First-principles data

At the r2SCAN+U level, Mn$_3$SrO$_6$ [Cc] shows a hole mass along an axis tilted 8° from [10$\bar{1}$] of 5.2 m₀, a hole mass along an axis tilted 14° from [101] of 9.2 m₀ and an effective mass of holes in the b direction of 20 m₀.
According to r2SCAN, Pd$_2$IrY$_8$ [C2/m] has a NN Y–Pd separation of 2.78 Å and a NN Y–Ir separation of 2.92 Å.
According to r2SCAN, Sr5Au2Bi [I4/mcm] has an average QTAIM charge of Sr of 1.20 e, an average QTAIM charge of Au of -1.89 e and an average QTAIM charge of Bi of -2.25 e.
According to r2SCAN, W$_5$NbTa$_6$ [Immm] has a Re(ε) at 633 nm of -2.9 and an ε$_2$ at 633 nm of 15.
At the r2SCAN level, Au12Zn6In [R-3] shows a Zn-site V$_{zz}$ of -1.72 ×10²¹ V/m², a Zn-site field-gradient asymmetry parameter of 0.92, a size of the Zn NMR quadrupolar coupling C$_Q$ of 5.08 MHz, a highest NQR transition frequency for Zn of 1.36 MHz, an In-site V$_{zz}$ of -1.58 ×10²¹ V/m² and an In-site field-gradient asymmetry parameter of 0.00.
At the r2SCAN level, Sn$_2$Pd$_6$Ge [P$\bar{6}$2m] shows an average Bader volume of Pd of 17.1 Å3, an average Bader volume of Sn of 16.4 Å3 and an average Bader volume of Ge of 12.3 Å3.
At the r2SCAN level, Cu2SnSiAs4 [I-4] shows an average QTAIM charge of Cu of 0.23 e, an average QTAIM charge of Sn of 0.76 e, an average QTAIM charge of Si of 1.12 e and an average QTAIM charge of As of -0.59 e.
At the r2SCAN level, Sn$_4$IrRhLa$_2$ [Amm2] shows a Re(ε) at 633 nm of 1.4 and an ε$_2$ at 633 nm of 16.
According to r2SCAN, La2Pd2Sn [P4/mbm] has a D(E$_F$) with spin-orbit interaction of 0.52 per eV per atom.
According to r2SCAN, La2Zn4InAl3 [P-4m2] has a plasma frequency of 4.59 eV, an rms electron group velocity at E$_F$ of 7.42 ×10⁵ m/s, a ρλ of 18.6 ×10⁻¹⁶ Ω m², a minimum plasma frequency of 3.60 eV, a plasma frequency along the direction where it is highest of 5.02 eV and a ρλ product along the best axis of 16.4 ×10⁻¹⁶ Ω m².
At the r2SCAN+rVV10 level, C$_{20}$H$_{15}$NS [P2$_1$] shows an average electron effective mass of 6.30 m₀.
According to r2SCAN, GaVRu$_2$ [P4/mmm] has a modulus of elasticity in shear of 118 GPa, a Young modulus of 306 GPa, a Poisson ratio (ν) of 0.30, a ρ of 10 g/cm^3, a B of 252 GPa and a universal anisotropic index of 0.05.
According to r2SCAN, AlTi$_7$ [Fm$\bar{3}$m] has a saturation magnetisation μ_0M_s of 0.030 T and a P(E$_F$) of 1 %.
According to r2SCAN, Sn$_3$AlPt$_{12}$ [P4/mmm] has an unscreened Drude ħω_p of 2.08 eV, a lowest principal unscreened plasma frequency of 1.33 eV, a lowest plasmon energy ħω_pl of 22.53 eV, a solar absorptance α$_s$ (opaque) of 41 %, a visible light transmission (VLT) through a 10 nm film of 10 % and a bandwidth of hyperbolic dispersion of 0.00 eV.
At the r2SCAN level, Sc2AgIn [Fm-3m] shows a modulus of elasticity in shear of 39.9 GPa, a Young modulus of 103 GPa, a Poisson ratio (ν) of 0.29, a ρ of 6.10 g/cm^3, a B of 81.5 GPa and a universal anisotropic index of 0.93.
At the r2SCAN level, Ba3GaPu2O9 [P-3m1] shows a saturation magnetisation μ_0M_s of 0.36 T and a P(E$_F$) of 100 %.
According to r2SCAN, Rb2Li14Pb3O14 [Immm] has an effective hole mass parallel to a of 2.3 m₀, a hole mass parallel to the c-axis of 5.5 m₀ and an effective mass of holes in the b direction of 8.1 m₀.
According to r2SCAN, Pd$_4$Zr$_3$P$_4$ [Immm] has an unscreened Drude ħω_p of 2.40 eV, a lowest principal unscreened plasma frequency of 2.20 eV, a lowest plasmon energy ħω_pl of 18.07 eV, a solar absorptance α$_s$ (opaque) of 47 %, a visible light transmission (VLT) through a 10 nm film of 25 % and a bandwidth of hyperbolic dispersion of 0.00 eV.
At the r2SCAN+rVV10 level, YCaBa$_2$Se$_4$ [P2/m] shows a g(E$_F$) of 0.25 per eV per atom.
At the r2SCAN level, AlIn$_3$Zn$_4$Sr$_2$ [P$\bar{4}$m2] shows an Im ε$_{inter}$ at ħω = 3 eV of 15 and an Im ε$_{inter}$ at ħω = 5 eV of 4.0.
According to r2SCAN+U, Pt$_3$NiCaO$_8$ [R$\bar{3}$m] has a conduction-band density-of-states effective mass of 6.2 m₀, a conduction-band effective DOS at room temperature of 3.9e+20 cm^-3, a CB1–CB2 separation within the CBM spin channel of 0.00 eV, an effective mass of holes of 4.4 m₀, a hole density-of-states effective mass of 8.1 m₀ and a hole effective density of states (Nv) at room temperature of 5.7e+20 cm^-3.
According to r2SCAN, GaIrRhTi [F$\bar{4}$3m] has a C$_{abs}$/V of a small sphere in water (400–700 nm) of 7.7 μm²/μm³ and a C$_{abs}$/V of a small sphere in water (700–1350 nm) of 4.3 μm²/μm³.
According to r2SCAN + spin-orbit coupling, Ag3RuBr2F6 [C2/m] has a magnetocrystalline anisotropy constant of 0.25 MJ/m³ and a MAE of 0.34 meV per magnetic atom.
At the r2SCAN level, SnCuCe [P6$_3$mc] shows a formation energy from the elements of -0.6 eV per atom.